Relaxed structures from a DFT study of these cases:
- MoCl5 adsorbed on a full inhibitor layer of 2,2,6,6-tetramethyl-3,5-heptanedione (enol) (bound by Hthd + OH* → C11H19O2* + H2O; 1.8 per nm²) on amorphous Al2O3 with 7.2 OH per nm²
- the reaction O-H* + MoCl5 → O-MoCl4* + HCl at a full inhibitor layer of 2,2,6,6-tetramethyl-3,5-heptanedione (enol) (bound by Hthd + OH* → C11H19O2* + H2O; 1.8 per nm²) on amorphous Al2O3 with 7.2 OH per nm²
- MoCl5 adsorbed on a full inhibitor layer of 2,2,6,6-tetramethyl-3,5-heptanedione (enol) (bound by Hthd + OH* → C11H19O2* + H2O; 1.8 per nm²), less one molecule per cell, on amorphous Al2O3 with 7.2 OH per nm²
- the reaction O-H* + MoCl5 → O-MoCl4* + HCl at a full inhibitor layer of 2,2,6,6-tetramethyl-3,5-heptanedione (enol) (bound by Hthd + OH* → C11H19O2* + H2O; 1.8 per nm²), less one molecule per cell, on amorphous Al2O3 with 7.2 OH per nm²
- the reaction [C11H19O2]* + MoCl5 → Cl* + [C11H19O2]MoCl4* at a full inhibitor layer of 2,2,6,6-tetramethyl-3,5-heptanedione (enol) (bound by Hthd + OH* → C11H19O2* + H2O; 1.8 per nm²), less one molecule per cell, on amorphous Al2O3 with 7.2 OH per nm²

They can include metastable forms and reference structures, such as a clean host or a free molecule. Learned potentials proposed many of the starting structures, and made any amorphous part.

A slab (Al36C11Cl5H32MoO62, net moment 1 μB), relaxed in r2SCAN+rVV10 with the first 52 atoms held:
147
Lattice="10.3634 0 0 -0.0736 10.699 0 0 0 27.5" pbc="T T F"
H 0.559 4.656 6
H 9.607 0.713 6.199
H 5.632 10.403 6.731
O 0.467 5.129 6.829
O 9.748 10.666 6.761
H 9.216 6.821 7.071
O 5.081 10.394 7.52
H 5.85 3.325 7.611
H 1.074 0.032 7.696
O 8.667 6.339 7.703
O 9.895 2.857 7.856
O 7.309 9.059 7.923
O 7.394 1.112 8.008
O 5.21 2.731 8.013
O 2.407 3.369 8.13
Al 9.449 4.684 8.081
Al 1.776 5.05 8.104
O 2.843 6.349 8.106
Al 8.641 10.293 8.097
O 1.708 0.529 8.281
Al 1.059 2.227 8.485
Al 5.694 1.061 8.626
O 7.882 4.029 8.639
O 9.609 8.793 8.656
Al 8.473 2.212 8.85
Al 5.698 9.097 8.78
Al 8.071 7.672 8.858
O 3.776 9.044 9.201
Al 3.864 3.176 9.336
O 0.419 4.942 9.326
O 9.387 0.712 9.424
Al 3.141 7.388 9.432
O 4.031 1.361 9.509
O 6.329 7.542 9.528
Al 2.936 10.63 9.5
O 5.972 10.427 9.972
Al 6.879 4.149 10.114
O 0.801 2.328 10.245
O 5.134 4.168 10.174
Al 10.305 8.272 10.16
O 1.593 7.613 10.329
O 9.011 7.104 10.36
O 7.605 2.534 10.503
O 2.728 4.054 10.619
Al 0.226 0.58 10.739
O 4.096 6.629 10.674
Al 0.954 4.024 10.781
O 1.936 10.629 10.955
O 7.274 5.504 11.122
Al 5.875 6.843 11.183
O 9.971 9.604 11.252
Al 4.009 4.947 11.604
Al 5.9 10.123 11.641
Al 8.887 5.936 11.717
O 10.051 4.542 11.963
Al 8.034 1.816 12.083
Al 1.989 7.262 12.08
O 9.761 1.332 12.212
O 6.381 8.444 12.18
O 4.393 10.533 12.491
O 6.904 0.56 12.563
O 2.468 5.642 12.565
O 5.229 5.976 12.616
O 0.263 7.427 12.668
Al 2.56 10.386 12.682
O 4.523 3.568 12.768
Al 10.093 9.132 12.899
O 2.747 8.521 13.054
O 7.686 3.101 13.221
O 2.305 1.432 13.31
O 8.605 5.93 13.536
O 0.897 10.217 13.523
Al 0.423 1.199 13.703
Al 3.497 2.586 13.821
Al 6.033 3.323 13.777
Al 9.633 4.365 13.827
Al 7.059 8.482 13.86
Al 5.326 0.225 14.043
O 8.81 8.659 13.978
Al 2.262 5.346 14.308
Al 5.143 6.122 14.323
O 0.262 2.894 14.41
Al 9.968 7.031 14.447
O 5.072 1.907 14.485
O 0.544 5.498 14.537
H 1.236 3.251 14.69
O 2.583 3.714 14.783
O 6.487 7.144 14.814
O 6.59 9.966 14.752
O 9.437 0.854 14.911
O 6.061 4.701 14.883
O 3.498 6.543 14.869
Al 2.863 8.314 14.923
O 3.857 9.996 14.891
Al 7.62 5.643 15.24
O 1.005 8.045 15.17
O 8.654 4.141 15.404
Al 8.048 10.587 15.594
Al 9.096 2.462 15.761
O 8.912 6.779 15.934
H 3.883 10.042 15.864
H 0.868 8.296 16.093
O 7.599 1.504 16.257
H 8.626 7.633 16.328
H 1.525 0.818 16.39
O 3.068 8.558 16.688
H 6.861 1.814 16.81
H 2.766 2.034 16.806
O 8.497 9.377 16.765
C 2.217 1.16 17.165
H 3.343 7.804 17.21
O 9.971 2.36 17.296
H 2.917 0.347 17.363
H 0.677 6.525 17.406
Cl 5.469 3.042 17.722
Cl 6.452 6.011 17.703
H 8.235 9.487 17.681
H 10.259 10.625 18.09
C 0.465 2.58 18.208
C 1.085 6.607 18.416
C 1.467 1.468 18.47
H 1.985 5.992 18.474
H 8.795 7.261 18.48
O 8.709 4.634 18.579
H 1.363 7.646 18.599
C 0.658 0.224 18.881
C 0.512 3.779 18.926
C 9.928 4.79 18.994
H 1.283 10.102 19.056
Mo 6.889 4.225 19.23
H 3.11 2.645 19.302
H 1.438 3.983 19.441
C 0.029 6.173 19.459
C 9.269 7.207 19.458
C 2.471 1.803 19.57
H 3.123 0.942 19.728
Cl 7.576 2.058 19.667
H 9.7 8.183 19.691
H 0.093 0.405 19.799
H 8.506 6.989 20.203
Cl 4.9 4.795 20.256
H 1.972 2.024 20.517
C 0.685 6.119 20.847
H 1.548 5.454 20.873
H 1.036 7.123 21.097
Cl 7.745 4.728 21.322
H -0.024 5.801 21.61

A slab (Al36C11Cl5H32MoO62, net moment 1 μB), relaxed in r2SCAN+rVV10 with the first 52 atoms held:
147
Lattice="10.3634 0 0 -0.0736 10.699 0 0 0 27.5" pbc="T T F"
H 0.559 4.656 6
H 9.607 0.713 6.199
H 5.632 10.403 6.731
O 0.467 5.129 6.829
O 9.748 10.666 6.761
H 9.216 6.821 7.071
O 5.081 10.394 7.52
H 5.85 3.325 7.611
H 1.074 0.032 7.696
O 8.667 6.339 7.703
O 9.895 2.857 7.856
O 7.309 9.059 7.923
O 7.394 1.112 8.008
O 5.21 2.731 8.013
O 2.407 3.369 8.13
Al 9.449 4.684 8.081
Al 1.776 5.05 8.104
O 2.843 6.349 8.106
Al 8.641 10.293 8.097
O 1.708 0.529 8.281
Al 1.059 2.227 8.485
Al 5.694 1.061 8.626
O 7.882 4.029 8.639
O 9.609 8.793 8.656
Al 8.473 2.212 8.85
Al 5.698 9.097 8.78
Al 8.071 7.672 8.858
O 3.776 9.044 9.201
Al 3.864 3.176 9.336
O 0.419 4.942 9.326
O 9.387 0.712 9.424
Al 3.141 7.388 9.432
O 4.031 1.361 9.509
O 6.329 7.542 9.528
Al 2.936 10.63 9.5
O 5.972 10.427 9.972
Al 6.879 4.149 10.114
O 0.801 2.328 10.245
O 5.134 4.168 10.174
Al 10.305 8.272 10.16
O 1.593 7.613 10.329
O 9.011 7.104 10.36
O 7.605 2.534 10.503
O 2.728 4.054 10.619
Al 0.226 0.58 10.739
O 4.096 6.629 10.674
Al 0.954 4.024 10.781
O 1.936 10.629 10.955
O 7.274 5.504 11.122
Al 5.875 6.843 11.183
O 9.971 9.604 11.252
Al 4.009 4.947 11.604
Al 5.895 10.115 11.642
Al 8.885 5.942 11.722
O 10.052 4.544 11.96
Al 8.024 1.812 12.083
Al 1.99 7.26 12.079
O 9.753 1.331 12.207
O 6.381 8.446 12.204
O 4.391 10.536 12.491
O 6.891 0.556 12.572
O 2.47 5.639 12.563
O 5.231 5.977 12.613
O 0.268 7.426 12.663
Al 2.558 10.388 12.681
O 4.515 3.566 12.761
Al 10.095 9.126 12.899
O 2.748 8.523 13.052
O 7.67 3.1 13.208
O 2.302 1.432 13.31
O 8.61 5.938 13.537
O 0.889 10.223 13.525
Al 0.409 1.202 13.695
Al 3.499 2.582 13.816
Al 6.027 3.329 13.768
Al 9.636 4.381 13.819
Al 7.069 8.487 13.894
Al 5.349 0.233 14.034
O 8.822 8.647 13.982
Al 2.268 5.34 14.305
Al 5.156 6.127 14.319
O 0.271 2.899 14.396
Al 9.962 7.032 14.449
O 5.072 1.91 14.483
O 0.553 5.502 14.536
H 1.244 3.252 14.674
O 2.589 3.706 14.794
O 6.487 7.146 14.847
O 6.616 9.993 14.787
O 9.403 0.89 14.905
O 6.049 4.697 14.874
O 3.505 6.533 14.864
Al 2.879 8.306 14.915
O 3.887 9.988 14.89
O 1.018 8.051 15.162
Al 7.61 5.622 15.314
O 8.665 4.138 15.378
Al 8.047 10.629 15.658
Al 9.142 2.493 15.77
O 8.923 6.773 15.943
H 3.946 10.006 15.862
H 1.721 0.912 16.023
H 0.841 8.382 16.052
O 7.66 1.557 16.375
H 8.648 7.607 16.376
O 3.132 8.532 16.676
O 8.553 9.425 16.806
H 0.435 0.191 17.017
C 1.473 0.521 17.016
H 3.42 2.579 17.095
H 7.207 1.821 17.189
H 3.363 7.76 17.192
H 2.033 10.349 17.19
O 10.116 2.637 17.276
Cl 6.689 5.467 17.647
H 0.465 7.223 17.552
H 8.294 9.478 17.728
H 3.842 1.089 17.959
C 3.228 1.993 17.997
C 0.799 2.741 17.972
C 1.753 1.564 18.087
H 2.767 6.016 18.12
C 0.394 7.453 18.615
C 1.128 3.927 18.676
H 0.917 8.39 18.812
H 3.565 2.565 18.863
O 9.427 5.023 18.947
H 9.705 7.566 18.868
H 2.164 3.998 18.963
C 0.372 5.029 18.995
Cl 7.533 2.539 19.235
C 2.548 6.301 19.154
H 2.952 7.299 19.335
C 1.042 6.327 19.433
C 1.474 0.953 19.48
H 2.129 0.089 19.613
H 0.437 0.623 19.565
Mo 7.705 4.849 19.778
H 3.082 5.619 19.817
H 1.677 1.668 20.279
Cl 7.627 7.105 20.376
Cl 5.623 4.639 20.707
C 0.829 6.574 20.935
H 10.141 6.686 21.185
H 1.348 7.498 21.202
H 1.248 5.763 21.532
Cl 8.81 4.236 21.696
